BaSnBiTaO6 in #8 by PBEsol -> ε_s 38.7
Hf2Nb3V3S12 in #1 by HSE06 -> mean bond length at the V site for 9-fold coordination 2.640 Å
TiIrP in #216 by PET-OMAD-S (machine-learned potential) -> Voigt–Reuss–Hill shear modulus 57.12 GPa, polycrystalline Young's modulus (Hill) 155.4 GPa, C11 230.1 GPa, C12 162.1 GPa, C44 80.86 GPa, Poisson's ratio (Hill) 0.360
Hf2MoRu in P4/mmm by PBEsol -> formation energy per atom -0.37 eV/atom
Hg2SSe in Pmc21 by PBEsol -> Voigt–Reuss–Hill shear modulus 14.39 GPa, polycrystalline Young's modulus (Hill) 39.72 GPa, Poisson's ratio (Hill) 0.380, longitudinal wave velocity of the polycrystalline aggregate 3.075 km/s, polycrystalline shear wave velocity 1.353 km/s, Θ_D (elastic) 151.5 K
Ba2HfPtO6 in #225 by PET-OMat-S (machine-learned potential) -> longitudinal wave velocity of the polycrystalline aggregate 5.662 km/s, polycrystalline shear wave velocity 3.215 km/s, Θ_D (elastic) 440.9 K
Zn3CuO4 in #221 by vdW-DF-C09 (remark: doubtful: the cell and its end members may not have kept one structure) -> ΔE_mix vs. Fm-3m ZnO and Fm-3m CuO -1.030 meV atom⁻¹
BaScSiF in #129, ε_biax = -1.5% in the (100) plane by HISS -> average volume per atom 24.5 Å³ per atom